DFT (r2SCAN) run on non-crystalline InGaZnO4, O atom (neighbours Zn at 1.97 Å (which has 5 O), Zn at 2.00 Å (4 O), In at 2.12 Å (5 O), Ga at 2.18 Å (5 O); 3.47 Å from the defect) at an O vacancy (charge +1; the missing O was bonded to 2 In, 1 Ga and 1 Zn; nearest metals Zn at 2.2 Å, In at 2.3 Å, In at 2.3 Å, Ga at 2.5 Å and Zn at 3.3 Å) (remark: not checked against measurements; a learned potential made the glass; the structure isn't a minimum in HSE06; it may ionize in a larger cell; this form is never the stable one in HSE06) finished: isotropic ¹⁷O hyperfine coupling = -60.3 MHz, principal ¹⁷O hyperfine value (smallest in size) = -49.7 MHz, principal ¹⁷O hyperfine value (middle in size) = -50.1 MHz, principal ¹⁷O hyperfine value (largest in size) = -81.2 MHz
LAK on r²SCAN geometries run on In-Ga-Zn oxide (amorphous, 3:2:1 metal atomic ratio), O atom (neighbours Ga at 1.87 Å (which has 5 O), Ga at 2.00 Å (5 O), In at 2.25 Å (6 O); 2.87 Å from the defect) at an O vacancy holding one H (charge 0; as H on metal; the missing O was bonded to 1 In, 1 Ga and 1 Zn; nearest metals Ga at 1.9 Å, In at 2.0 Å, Zn at 2.3 Å, In at 2.8 Å and Ga at 3.0 Å) (remark: not checked against measurements; a learned potential made the glass; it may ionize in a larger cell; this form is never the stable one in HSE06) finished: isotropic ¹⁷O hyperfine coupling = -43.1 MHz, principal ¹⁷O hyperfine value (smallest in size) = -36.0 MHz, principal ¹⁷O hyperfine value (middle in size) = -36.3 MHz, principal ¹⁷O hyperfine value (largest in size) = -56.8 MHz